First-principles data

rev-vdW-DF2 run on CH3CH2I adsorbed on Ru(0001) precovered with 2.5 acac per nm², 1.59 nm² cell, acac: acetylacetonate (remark: this method missed its lab check on clean surfaces; the clean surface's cell may differ in width) finished: adsorption energy relative to that on the clean surface (positive = destabilized) = -0.18 eV
rev-vdW-DF2 run on CH3CH2OH on MeCp-covered Rh(111) (MeCp coverage 1.9 nm⁻²), 1.57 nm² cell (remark: this method missed its lab check on clean surfaces; the clean surface's cell may differ in width; it binds differently on the clean surface) finished: adsorption energy relative to that on the clean surface (positive = destabilized) = 0.12 eV
rev-vdW-DF2 run on H2O on Mo(110) in the presence of preadsorbed EtCp (2.3 ligands/nm²), 1.75 nm² cell (remark: this method missed its lab check on clean surfaces; the clean surface's cell may differ in width) finished: adsorption energy relative to that on the clean surface (positive = destabilized) = 0.37 eV
RPBE//rev-vdW-DF2 run on adsorbed SiH2Cl on Me-amd-precovered (1.9 nm⁻²) Ni/Si-terminated NiSi(111), 1.54 nm² cell, Me-amd: N,N'-dimethylacetamidinate (remark: the same calculation in rev-vdW-DF2 missed its lab check on clean surfaces; the layer rearranges into a higher form than its reference, and a lower one may exist; the search may have missed a lower arrangement of the layer; the clean surface's cell may differ in width) finished: adsorption energy relative to that on the clean surface (positive = destabilized) = -0.38 eV
RPBE//rev-vdW-DF2 run on Co(iPr-amd)2 adsorbed on Co/Si-terminated CoSi(100) precovered with 2.6 CH3 per nm², 1.56 nm² cell, iPr-amd: N,N'-diisopropylacetamidinate (remark: the same calculation in rev-vdW-DF2 missed its lab check on clean surfaces; a bond is so stretched that an adsorbate may be little more than its pieces; close to its periodic image, so may depend on the cell's size; may be bound too weakly, as this method favours another spin) finished: adsorption energy relative to that on the clean surface (positive = destabilized) = 1.54 eV
RPBE//rev-vdW-DF2 run on Si2H6* on Si-terminated IrSi(011) (b < a < c) at a preadsorbed Cl coverage of 8.9 nm⁻², 1.57 nm² cell (remark: the same calculation in rev-vdW-DF2 missed its lab check on clean surfaces; an adsorbed state may be short-lived; it may split as it lands; it binds differently on the clean surface) finished: adsorption energy relative to that on the clean surface (positive = destabilized) = -0.13 eV
rev-vdW-DF2 run on Al(CH3)3 adsorbed on Al/Sc-terminated Al3Sc(111) precovered with 8.6 CH3 per nm², 1.16 nm² cell (remark: this method missed its lab check on clean surfaces; it binds differently on the clean surface) finished: adsorption energy relative to that on the clean surface (positive = destabilized) = 0.46 eV
r²SCAN+rVV10//rev-vdW-DF2 run on SiH4 on the Ni-terminated (100) surface of δ-Ni2Si (axes b < a < c) bearing 13.4 Si atoms per nm², 1.05 nm² cell (remark: the same calculation in rev-vdW-DF2 missed its lab check on clean surfaces; it binds differently on the clean surface) finished: adsorption energy relative to that on the clean surface (positive = destabilized) = 1.72 eV